Computed values

RhSi (space group P213), B20 structure, in shear on (001) along [010], other stresses relaxed
functional: r2SCAN
volumetric strain at a shear strain of 1.4%: 0.0 %
volumetric strain at a shear strain of 3.5%: 0.1 %
volumetric strain at a shear strain of 7%: 0.2 %
volumetric strain at a shear strain of 10.5%: 0.5 %
volumetric strain at a shear strain of 12.2%: 0.7 %
volumetric strain at a shear strain of 14%: 0.9 %

Si(110), with one H on each top Si atom, ordered monolayer of the alkene C20H40 (Si-H* + R-CH=CH2 → Si-CH2CH2R*, R = octadecyl), 3.19 molecules per nm², 2 per cell
functional: rev-vdW-DF2
remark: this kind of calculation missed its lab check; such tilts were far too large
average chain tilt angle with respect to the surface normal: 55.5 deg

amorphous In-Ga-Zn oxide (In:Ga:Zn = 1:4:1), In atom (neighbours O at 2.11, 2.20, 2.22, 2.25, 2.28 and 2.29 Å; nearest metal Ga at 3.28 Å; 6.25 Å from the defect) at an O vacancy with one H 4.3 Å away (charge 0; as H on metal; the missing O was bonded to 3 Ga; the metals nearest to the vacant site are Ga at 1.7 Å, Zn at 2.0 Å, In at 2.1 Å, Ga at 3.1 Å and Zn at 3.4 Å)
functional: r2SCAN
remark: a learned potential made the glass; this form is never the stable one in HSE06
s contribution to the local spin moment in the PAW sphere: 0.001 electrons
p component of the local spin magnetization in the PAW sphere: 0.000 electrons
nd↑ − nd↓ in the atom's PAW sphere: 0.000 electrons

amorphous indium gallium oxide with an atomic In:Ga ratio of 2:1, O atom (neighbours In at 2.06 Å (which has 6 O), In at 2.18 Å (6 O), In at 2.24 Å (6 O), In at 2.48 Å (5 O); 2.58 Å from the defect) at an O vacancy holding one H (charge +1; as H on metal; the missing O was bonded to 2 In and 1 Ga; nearest metals Ga at 1.9 Å, In at 2.1 Å, In at 2.7 Å, In at 3.3 Å and In at 3.5 Å)
functional: r²SCAN ΔSCF
remark: not checked against measurements; a learned potential made the glass; without the cell's charged background, about 0.2 eV higher per unit of positive charge
ΔEB(O 1s) with respect to the pristine-film O average: 0.15 eV

monoclinic HfO2, complex of S at the O position and S at the O position (S_O–S_O), energetically preferred configuration in each charge state
functional: r2SCAN
remark: the supercell may bias an open shell's anisotropy; not checked against measurements
strain derivative of the defect formation energy, dE_f/dε, for biaxial tension in the (001) plane, q = -1, EF at the VBM: -531 meV/%
strain sensitivity of the charged-state formation energy at the VBM, q = -1, uniaxial tensile stress along [100], signed per unit tensile strain: -110 meV/%

α-AlF3(01-12) carrying one AlF3 adspecies, ligand transfer F* + Al(CH3)3 → CH3* + AlF(CH3)2, which hands CH3 to the added Al atom (originally bonded to 5 F; already with 2 CH3 in place of as many F), surface area of 1.92 nm² per cell
functional: r²SCAN+rVV10
remark: not checked against measurements
ΔE_ads before reaction (negative if bound): -2.00 eV
reaction energy with the surface in its lowest-energy configuration found, separated reactants to separated products: 0.88 eV

single F atom adsorbed on Nb(100)
functional: transition-state theory on r²SCAN+rVV10
remark: this method missed its lab check on barriers
hopping rate per path in the easiest direction at 25 °C: 2.2e+08 s⁻¹
hopping rate per path in the easiest direction at 100 °C: 1.8e+09 s⁻¹
hopping rate per path in the easiest direction at 250 °C: 2e+10 s⁻¹
hopping rate per path in the easiest direction at 400 °C: 7.7e+10 s⁻¹

shorted PbZr0.5Ti0.5O3-based FeCAP (P4mm phase, (001) orientation) with Au(001) electrodes, 16 cation planes thick, ending in (Zr,Ti)O2 below and PbO above, ordered alloy, fcc Au strained to fit the film, abrupt single-domain model, polarized away from the top interface, at the interface that the polarization points away from
functional: r²SCAN+rVV10
remark: not checked against measurements
areal density of contacts between oxygen in the film and gold in the electrode: 6.3 per nm²
shortest contact distance between film O and electrode Au atoms: 2.13 Å
mean contact distance d(O_film–Au_electrode): 2.16 Å
areal density of contacts between lead in the film and gold in the electrode: 6.3 per nm²
shortest contact distance between film Pb and electrode Au atoms: 2.81 Å
mean contact distance d(Pb_film–Au_electrode): 2.81 Å